DFT results

When GeSe₂ in I2₁2₁2₁ is calculated with r²SCAN+rVV10, the calculated minimum vertical gap between the valence and conduction bands is 1.12 eV. Measurements on GeSe2 (P21/c) find a band gap of 2.5 eV (crystalline). We ran HSE06 on SnPBr in P41 and found that its calculated minimum vertical gap between the valence and conduction bands is 1.41 eV.